Within LDA, a Ge substitutional on Si in HgRh₂Li₄Si [R3m, #160] (1 of 4 replaced) is found to have a DOS within ~0.4 eV of E_F of 0.384 states/eV per atom.
rock-salt titanium carbide was studied in GGA-PBEsol, where its DOS within ~0.4 eV of E_F equals 0.161 states/eV per atom, its free-carrier plasma energy averaged over all directions equals 3.565 eV and its orientation-averaged ρλ product equals 23.93 10⁻¹⁶ Ω m².
A neutral missing Sc atom in Hf₂ScC₃ [P3̄m1, #164] (24-atom host supercell) was studied in GGA-PBEsol, where its DOS within ~0.4 eV of E_F equals 0.403 states/eV per atom.
Within optB88-vdW, Cd₃Ir₃Th₂La [Amm2, #38] is found to have a DOS within ~0.4 eV of E_F of 0.661 states/eV per atom.